PBEsol on rescaled r2SCAN geometries gives H at a vacancy trap on the Hf sublattice of hexagonal HfB₂ [P6/mmm] (hydrogen with 1 B in its first coordination shell) (remark: not checked against measurements) a binding energy Eb between the vacancy and the H interstitial (zero-point vibrations omitted, positive if binding is favourable) of 1.28 eV and a H–vacancy binding energy (relative to interstitial H, positive for attraction, with r2SCAN ZPE correction) of 1.31 eV.
r2SCAN predicts that H trapped at a vacancy of Nb in NbSi2 [P6222] (H next to 2 Si and 1 Nb) (remark: not checked against measurements) has a binding energy Eb between the vacancy and the H interstitial (zero-point vibrations omitted, positive if binding is favourable) of 0.50 eV and an interstitial H–vacancy binding energy including zero-point energy (positive = attractive) of 0.52 eV.
r2SCAN predicts that H at a vacancy trap on the Si sublattice of hexagonal Ti₅Si₃ [P6₃/mcm] (hydrogen with 3 Ti in its first coordination shell) (remark: not checked against measurements) has a binding energy Eb between the vacancy and the H interstitial (zero-point vibrations omitted, positive if binding is favourable) of 0.40 eV and an interstitial H–vacancy binding energy including zero-point energy (positive = attractive) of 0.34 eV.
r2SCAN+rVV10 on rescaled r2SCAN geometries gives H at a vacancy trap on the N sublattice of tetragonal Ta₄N₅ [I4/m] (most stable of the nonequivalent N vacancy sites, H neighboring 5 Ta) (remark: not checked against measurements) a binding energy Eb between the vacancy and the H interstitial (zero-point vibrations omitted, positive if binding is favourable) of 1.44 eV and a H–vacancy binding energy (relative to interstitial H, positive for attraction, with r2SCAN ZPE correction) of 1.58 eV.